Simulation summary

Formula; Space group; System; Method; Remark; Result
interstitial carbon near the 4H-SiC(1-100)/SiO2 interface; -; 0.9 Å into the 4H-SiC from interface 1, bonded to 3 C at charge +2, bonded to 3 C + 1 Si at charge -4; HSE06; "one site in one model; one charge is only metastable; includes a wider rearrangement of the stack; the defect moves or rebonds away from this site; not converged with the cell's size; an unsure charge correction; this method missed its lab check"; "position of the -3/-4 charge transition level relative to the valence-band maximum of 4H-SiC 3.15 eV; -3/-4 transition level below the CBM of 4H-SiC -0.02 eV; -3/-4 CTL referenced to the VBM of amorphous SiO2 5.30 eV; trap level (-3/-4) below E_C of a-SiO2 2.17 eV"
gaseous V(OMe)2⁻; -; triplet, anion of: dimethoxovanadium; r2SCAN-D4//ωB97X-D3(BJ); the singlet is spin-contaminated, so the true gap is probably about twice this; relative electronic energy of the singlet (triplet = 0) 0.22 eV
cubic zinc-blende AlN with 33.3% of the cations substituted by Y; -; stress-free, one quasi-random Al32Y16N48 cell; r2SCAN+rVV10; -; "effective CN of Al 4.0; mean bond length around Al 1.922 Å; effective CN of Y 4.0; mean bond length around Y 2.227 Å; effective CN of N 3.4; mean bond length around N 1.967 Å"
NiTe; R-3m, rhombohedral; r2SCAN structure; HSE06 + Boltzmann transport with a constant mean free path; "the same calculation in r2SCAN missed its lab check; without dispersion, so weakly bound layers or chains may lie too far apart"; "initial slope dρ_H/dB of the ordinary Hall resistivity for B ∥ a at 295 K (negative if electron-like) 1.56 ×10⁻¹⁰ m³/C; 295 K low-field ordinary Hall coefficient (B along c, electrons negative, holes positive) 2.45 ×10⁻¹⁰ m³/C; orientationally averaged weak-field ordinary Hall coefficient at 295 K 1.85 ×10⁻¹⁰ m³/C"
vacuum-separated ZrO2 (100) slab containing 6 cation planes and constructed from the antipolar orthorhombic structure (space group Pbca); -; indexed on a 10.1 × 5.3 × 5.1 Å cell, with 2 × (O added as a peroxide) on each face per 27 Å² cell; r2SCAN+rVV10; not checked against measurements; "vertical distance from cation layer 1 to cation layer 2, counted from the surface and averaged over the upper and lower faces 2.364 Å; vertical distance from cation layer 2 to cation layer 3, counted from the surface and averaged over the upper and lower faces 2.708 Å; vertical distance from cation layer 3 to cation layer 4, counted from the surface and averaged over the upper and lower faces 2.330 Å"
intermediate of the gas-phase silylation Ir(C2H4)2Cp + SiH4 → Ir(C2H4)2(SiH3) + CpH; -; singlet, whose only reacting bonds are the old Ir-C and the new Ir-Si; ωB97X-D3(BJ); -; "ΔS with respect to the free reactants at 298 K and 1 bar -146.9 J/(mol K); internuclear distance R(Ir–H) of the additional bond between the two reactant fragments 1.58 Å; Mayer bond index of the additional Ir–H bond joining the two reactants 0.78; sum of Hirshfeld charges on the atoms of the first reactant 0.12 e"
*CH3C(CH2)CHC(CH3)CH2O → *CH3C(CH)CHC(CH3)CH2O + *H over Ru(10-11); -; -; harmonic transition-state theory on optB88-vdW//rev-vdW-DF2; the same calculation in rev-vdW-DF2 missed its lab check on barriers; "log10(k_1/s⁻¹), forward step, T = 200 °C 9.2; log10(k_1/s⁻¹), forward step, T = 300 °C 9.8; log10(k_1/s⁻¹), forward step, T = 400 °C 10.2; log10 k_b (s⁻¹ per site, unit coverages) at 300 °C 4.8"
Ti at the fcc Cu Σ17(410)[001] symmetric tilt grain boundary; -; substituting on the most compressed Cu site, one solute atom per 0.79 nm²; r2SCAN; this method missed its lab check; E_seg vs. substitutional solute in bulk Cu (E_seg < 0: segregation favored) 0.58 eV